Q: What does WC give for the neutral Va_Al defect in tetragonal AlTiN2 [I-42d] (32-atom host supercell, chemical potentials taken from the elemental phases) (remark: doubtful: it includes the strain energy of another functional's geometry)?
A: The formation energy is 2.08 eV.

Q: What does r²SCAN+rVV10 give for the (001) surface of Ni3P [Cmcm] (13.1 Å film)?
A: The mean density of states in a window of roughly ±0.2 eV centred on E_F is 0.570 states/eV per atom.

Q: What does DFT-r2SCAN give for a neutral B vacancy in TaMnB4 [P6/mmm] (48-atom cell, from the pure elements) (remark: doubtful)?
A: The formation energy is 0.54 eV.

Q: What does DFT-r2SCAN give for tetragonal NaCsTe(100) [P4/nmm] (film thickness 5.2 Å)?
A: The electron affinity χ is 0.86 eV.